Calculated properties

- rock salt AlN with As on 8.33% of the anion sites, supercell of Al₄₈N₄₄As₄, σij = 0 for all components: HSE06 on r2SCAN+rVV10 geometries (remark: the same calculation in r2SCAN+rVV10 missed its lab check) energy relative to the wurtzite phase 454.6 meV per formula unit
- decomposition of AlH(CH₃)₂* to AlH(CH₃)* + CH₃* on the (110) face of RhAl terminated by both aluminum and rhodium and carrying 15.8 Al adatoms per square nanometer, cell cross-section 1.01 nm^2: optB88-vdW//rev-vdW-DF2 (remark: the same calculation in rev-vdW-DF2 missed its lab check on clean surfaces' barriers; the surface itself rearranges; the clean surface's value is doubtful) energy of the transition state less that on the clean surface, both relative to the gas 0.53 eV
- Co2Si in Pnma, randomly placed Si vacancies, 12.0 per 100 lattice sites, or 36% of the Si sites, begun with parallel moments, atoms at rest, averaged over directions, two spin channels in parallel: PBEsol + Kubo-Greenwood (remark: may be somewhat high, as the method gives the perfect crystal a resistivity too; spin mixing could raise it; unreliable and perhaps mostly an artifact, as the method gives even the perfect crystal a sizable resistivity; the host has few or slow carriers, so it may be off severalfold; any ferromagnetism of this host is weak, and may not be real; the lattice partly rebuilt itself on relaxing; a cell changed shape, which a film might not allow; not fully relaxed) residual resistivity 122 μΩ cm, residual resistivity per defect concentration 10 μΩ cm per % of sites
- gaseous AlMe2(hmds), name: (bis(trimethylsilyl)amido)dimethylaluminium: binary-encounter-Bethe (BEB) theory on Hartree-Fock orbitals with an ωB97M-V threshold (remark: not checked against measurements) electron-impact ionization rate coefficient (Maxwellian electrons, kT = 2 eV) 6.8e-16 m³/s, electron-impact ionization rate coefficient (Maxwellian electrons, kT = 3 eV) 5.8e-15 m³/s, electron-impact ionization rate coefficient (Maxwellian electrons, kT = 5 eV) 4.1e-14 m³/s, electron-impact ionization rate coefficient (Maxwellian electrons, kT = 10 eV) 2.3e-13 m³/s
- the aqueous cleavage of the Zr-O bond of Zr(OH)3-OZr(OH)3 (a cluster model of ZrO2) by water, 3 further explicit waters, in pure water, hydrolysis: ωB97M-V/C-PCM//B3LYP-D4 (remark: this method missed its lab check; the metal has fewer neighbors than in many solids, so may react far more easily than its film; the metal may hold too few waters; ωB97M-V's barriers on metals are below measured ones; forms with a further bridge, which can be much lower, were left out) Gibbs energy barrier at 25 °C (largest rise from the reactants or any minimum reached first) 58.6 kJ/mol, log10 of the Eyring rate per bond in s⁻¹ (25 °C, in pure water) 2.5
- amorphous Hf0.5Zr0.5O2 on amorphous SiO2, Hf atom (bonded to 6 O at 2.02 to 2.22 Å and 1 H at 2.20 Å; bonded to the added H; 3.4 Å into the amorphous Hf0.5Zr0.5O2 from the interface) at interstitial H (charge -2; spin moment 1 μB; 4.5 Å into the amorphous Hf0.5Zr0.5O2 from the interface) in a stack: PBEsol ΔSCF on HSE06 geometries (remark: atoms' shifts narrowly missed their lab check; one small model of the interface; the mean of any spin-split line; includes a wider rearrangement of the stack; includes a move of the unpaired electrons, which photoemission may not show; the frozen core made Hf's shifts 21% too large in test molecules) core-level Hf 4f binding-energy shift (relative to the same atom without the defect) -0.79 eV
- In-Ga-Zn oxide (amorphous, 1:3:2 metal atomic ratio), 13 non-hydroxyl O atoms (those within 4 Å of the defect) at interstitial H (charge +1; as a hydroxyl; nearest metals Ga at 2.4 Å, Zn at 2.6 Å, In at 3.0 Å, Ga at 3.1 Å and Zn at 3.3 Å): DFT-r2SCAN (remark: not checked against measurements; a learned potential made the glass; without the cell's charged background, about 0.2 eV higher per unit of positive charge) mean initial-state O 1s binding-energy shift (relative to the same atoms without the defect) 0.11 eV
- single F adatom on bare rutile TiO2(110): r2SCAN+rVV10 (remark: may depend on the cell and k-mesh; depends on the slab's thickness) distance to the nearest Ti atom (at its lowest site) 1.75 Å, height above the clean surface's outermost atom (at its lowest site) 0.79 Å, Bader charge (at its lowest site) -0.59 e, magnitude of its Hirshfeld spin moment (at its lowest site) 0.00 μB